Calculated properties

SevenNet-l3i5 (machine-learned potential) predicts that orthorhombic Na5CsH4F2 [Cmmm] has a formation enthalpy of -0.9 eV per atom.
AM05 gives monoclinic Sc3Se2S2 [C2/m] (remark: doubtful: it includes the strain energy of another functional's geometry) a formation enthalpy of -1.8 eV per atom.